Calculations on the reaction O-[C3H9Si]* + HfCp2Cl2 → O-Hf(C5H5)2Cl* + [C3H9Si]Cl (HfCp2Cl2 = dichlorobis(cyclopentadienyl)hafnium) at a full inhibitor layer of (dimethylamino)trimethylsilane (bound by SiMe3(NMe2) + H* → SiC3H9* + C2H7N; 2.8 per nm²) on amorphous SiO2 film surface with an areal OH density of 4.1/nm² (1.45 nm² supercell) with r2SCAN+rVV10 (remark: one patch of a glass that a learned potential made; the slab has a lower form) yield a d(Si–Cl) of the reacting pair at the TS of 2.54 angstrom, a d(Hf–O) of the reacting pair at the TS of 2.29 angstrom, a d(Si–O) of the reacting pair at the TS of 2.28 angstrom and a d(Hf–Cl) of the reacting pair at the TS of 2.61 angstrom.